[r²SCAN on HSE06 geometries] hexagonal GaN, Mn at the Ga position adjacent to B at the Ga position, charge 0, spin 2, about C1 symmetry, nucleus: N with 3 Ga at 1.92 to 1.94 Å and 1 Mn at 2.00 Å, 2.0 Å from the atom with the most spin: ¹⁴N NQCC = -0.92 MHz, N↑ − N↓ in the atom's Voronoi cell = 0.059 electrons
[r²SCAN on HSE06 geometries] h-BN in P6_3/mmc, Si at the B position adjacent to C at the N position, at the measured lattice, charge +1, spin 1/2, about Cs symmetry, nucleus: N with 2 B at 1.44 to 1.45 Å and 1 Si at 1.67 Å, 2.76 Å from the atom with the most spin, mean of 2 alike: ¹⁴N NQCC = -1.29 MHz, N↑ − N↓ in the atom's Voronoi cell = 0.019 electrons
[r²SCAN on HSE06 geometries] wurtzite AlN, O at the N position adjacent to Li at the Al position, charge +1, spin 1, about Cs symmetry, nucleus: N with 3 Al at 1.89 to 1.92 Å and 1 Li at 2.17 Å, with the most spin, mean of 2 alike: ¹⁴N NQCC = 5.10 MHz, N↑ − N↓ in the atom's Voronoi cell = 0.681 electrons
[r²SCAN on HSE06 geometries] ordered Hf0.5Zr0.5O2 in Pc, Y at the Hf position adjacent to N at the O position, polar orthorhombic phase, Hf and Zr in alternate (001) planes, charge +3, spin 1/2, on the O site with 2 Hf and 1 Zr at a mean 2.11 Å, about C1 symmetry, nucleus: N with 2 O at 1.33 to 1.35 Å, 2 Zr at 2.26 to 2.74 Å and 1 Y at 2.34 Å, part of the defect and with the most spin: ¹⁴N NQCC = 4.88 MHz, N↑ − N↓ in the atom's Voronoi cell = 0.524 electrons
[r²SCAN on HSE06 geometries] sinoite (Si2N2O), O on the N site adjacent to B at the Si position, charge -1, spin 1/2, about C1 symmetry, nucleus: N with 1 B at 1.54 Å and 2 Si at 1.70 to 1.71 Å, 1.54 Å from the atom with the most spin (remark: this charge is never the stable one): ¹⁴N NQCC = -1.99 MHz, N↑ − N↓ in the atom's Voronoi cell = 0.059 electrons